First-principles data

With B2GP-PLYP-D3(BJ)//ωB97X-D3(BJ), we obtain for gaseous MoSF⁻ (quintet, anion of: fluorosulfidomolybdenum) (remark: the singlet is spin-contaminated, so the true gap may differ much; a ground state's spin is unsure) a ΔE$_{elec}$(singlet − quintet) of 0.33 eV.

Calculations on gaseous Nb(SH)2⁻ (quintet, anion of: bis(sulfanyl)niobium) with B2GP-PLYP-D3(BJ)//ωB97X-D3(BJ) (remark: the singlet is spin-contaminated, so the true gap may differ much; a ground state's spin is unsure) yield a ΔE$_{elec}$(singlet − quintet) of 0.30 eV.

With PBE0-D3(BJ)//ωB97X-D3(BJ), we obtain for gaseous Ru(acac)⁻ (quintet, anion of: (acetylacetonato)ruthenium) (remark: the singlet is spin-contaminated, so the true gap may differ much) a ΔE$_{elec}$(singlet − quintet) of 0.35 eV.

With B2GP-PLYP-D3(BJ)//ωB97X-D3(BJ), we obtain for gaseous CoS⁺ (quintet, cation of: cobalt monosulfide) (remark: the singlet is spin-contaminated, so the true gap may differ much) a ΔE$_{elec}$(singlet − quintet) of 0.65 eV.